{"compound": "ZnCoFe4O8", "space_group": "R3m", "measured": "Co0.5Zn0.5Fe2O4 (alloy, spinel, Fd-3m): Curie temperature 448 K (ferrimagnetic Néel temperature, affected by spin relaxation, Mössbauer spectroscopy)", "method": "r²SCAN", "Curie temperature [K]": 423, "spin wave stiffness [meV Å²]": 345, "exchange stiffness [pJ/m]": 6.5}
{"compound": "Ca3Co(CN)3", "space_group": "P6_3/m", "system": "temperature: 300 K", "method": "r²SCAN", "frequency below which heat is carried (50%) [cm-1]": 64}
{"compound": "Sr2AgAu", "space_group": "Pmc2_1", "method": "r²SCAN", "field gradient Vzz (Au) [×10²¹ V/m²]": 13.2, "field gradient's asymmetry (Au)": 0.58, "quadrupole coupling size (Au) [MHz]": 174, "highest NQR line (Au) [MHz]": 91.9}
{"compound": "Ba2CaSi4B2O14", "space_group": "I-42m", "system": "temperature: 300 K", "method": "r²SCAN", "lattice thermal conductivity (c) [W/(m K)]": 2.3}
{"compound": "NaAu3HfTe4", "space_group": "P-43m", "system": "Mössbauer hyperfine parameters of 197Au", "method": "r2SCAN+rVV10", "quadrupole splitting (Au) [mm/s]": -0.97, "field gradient Vzz (Au) [×10²¹ V/m²]": -9.15, "field gradient's asymmetry (Au)": 0.00}
{"compound": "Ti4FeRh", "space_group": "P4/mmm", "method": "r²SCAN", "universal anisotropy index": 0.12}
{"compound": "CoRh2Pt3", "space_group": "P2_1/m", "method": "r2SCAN + SOC", "magnetic anisotropy constant [MJ/m³]": 0.77, "magnetic anisotropy energy [meV per magnetic atom]": 0.41, "magnetic anisotropy field [T]": 3.0, "magnetic hardness parameter": 1.50, "bound on the energy product [kJ/m³]": 86}
{"compound": "K2ZrGe2O7", "space_group": "C2/c", "system": "Zr-site Al (Al_Zr), growth conditions giving the lowest defect formation energy", "method": "r2SCAN with HSE06 band edges", "formation energy with Fermi level in mid gap [eV]": 1.13}
{"compound": "CdZnO2", "space_group": "Pna21", "system": "O vacancy, site 4a at 0.06 0.61 0.36, in the growth that favours it most", "method": "r2SCAN with HSE06 band edges", "remark": "further charges may be stable", "formation energy with Fermi level in mid gap [eV]": -0.38}
{"compound": "NbO2I", "space_group": "Pnma", "system": "conduction-band electrons", "method": "r2SCAN + SOC", "remark": "The undoped crystal's own electrons and holes change the coefficient by 10 μV/K or more up to 10¹⁸ per cm³ at 900 K, and the second set's often at heavier doping and lower temperature too. Those values hang on the gap, and on giving electrons and holes the same relaxation time. r2SCAN usually makes a gap too narrow. HSE06 gives these bands a gap of 1.67 eV", "highest power factor over relaxation time (with a coefficient of at least 100 microvolt per K, 300 K) [×10¹⁰ W/(m K² s)]": 5.9}
{"compound": "a-Al2O3/Ge7Sn stack", "method": "r²SCAN", "remark": "a learned potential made the glass; this method failed its lab check", "insulator density [g/cm³]": 3.015, "insulator's optical permittivity": 2.713}
{"compound": "GeIrTe", "space_group": "P21/c", "system": "193Ir Mössbauer spectrum", "method": "r²SCAN", "quadrupole splitting (Ir) [mm/s]": 1.97, "field gradient Vzz (Ir) [×10²¹ V/m²]": 12.7, "field gradient's asymmetry (Ir)": 0.18}
{"compound": "Co2NiSi2", "space_group": "Pmma", "method": "r2SCAN + SOC", "magnetic anisotropy constant [MJ/m³]": 0.072, "magnetic anisotropy energy [meV per magnetic atom]": 0.025}
{"compound": "Mg4Rh3Au", "space_group": "R-3m", "method": "r²SCAN", "field gradient Vzz (Au) [×10²¹ V/m²]": 3.23, "field gradient's asymmetry (Au)": 0.00, "quadrupole coupling size (Au) [MHz]": 42.7, "highest NQR line (Au) [MHz]": 21.3}
{"compound": "Ru2SiB2", "space_group": "I4/mmm", "method": "r²SCAN", "least unscreened plasma energy over polarisations [eV]": 2.23, "lowest plasmon [eV]": 23.15, "width of hyperbolic range [eV]": 0.00}
{"compound": "Mn5Ir", "space_group": "Cmmm", "method": "r2SCAN + SOC", "magnetic anisotropy constant [MJ/m³]": 5.58, "magnetic anisotropy energy [meV per magnetic atom]": 0.59, "magnetic anisotropy field [T]": 34, "magnetic hardness parameter": 6.35, "bound on the energy product [kJ/m³]": 35}
{"compound": "NaV4O10", "space_group": "P-1", "method": "r2SCAN+U shifted to the HSE06 gap", "refractive index at long wavelengths": 2.21, "electronic permittivity": 4.91, "refractive index at 589 nm": 1.84, "birefringence at long wavelengths": 0.144, "birefringence at 589 nm": 1.667, "onset of direct absorption at 1 per μm [eV]": 1.85}
{"compound": "body-centered cubic Na", "measured": "longitudinal speed of sound 3310 m/s, or 3.31 km/s (293 K), transverse speed of sound 1620 m/s, Debye temperature 158 K (bcc)", "method": "revTPSS", "longitudinal speed of sound [km/s]": 3.34, "transverse speed of sound [km/s]": 1.67, "Debye temperature [K]": 154}
{"compound": "BaPtInSn2", "space_group": "Imm2", "method": "r²SCAN", "field gradient Vzz (Pt) [×10²¹ V/m²]": 2.24, "field gradient's asymmetry (Pt)": 0.90}
{"compound": "Pb(111) on Mo2C(101) (ζ-Fe2N structure)", "method": "r2SCAN+rVV10", "work of separation [J/m²]": 1.92, "work of adhesion (at most twice the metal's surface energy) [J/m²]": 0.93, "contact angle [degrees]": 0}
{"compound": "SrMgP3O2N5", "space_group": "P2_1/c", "system": "O-site F (F_O), 4e site at (0.28, 0.55, 0.45), most favorable growth conditions for the defect", "method": "r2SCAN with HSE06 band edges", "formation energy with Fermi level at valence band top (charge +1) [eV]": -0.80}
{"compound": "B-Nb2O5", "system": "Nb-site Ti (Ti_Nb)", "method": "r2SCAN with HSE06 band edges", "transition level above valence band (+3/+2) [eV]": 0.92}
{"compound": "UIrGe2", "space_group": "Immm", "method": "r²SCAN", "field gradient Vzz (Ir) [×10²¹ V/m²]": -10.9, "field gradient's asymmetry (Ir)": 0.87, "quadrupole coupling size (Ir) [MHz]": 216, "highest NQR line (Ir) [MHz]": 121}
{"compound": "chalcopyrite AgGaS2", "space_group": "I-42d", "system": "using the r²SCAN-relaxed structure", "measured": "size of the birefringence 0.053 (single crystal, negative uniaxial)", "method": "r2SCAN with independent particles and G0W0's gap, at 589 nm", "birefringence": 0.0489}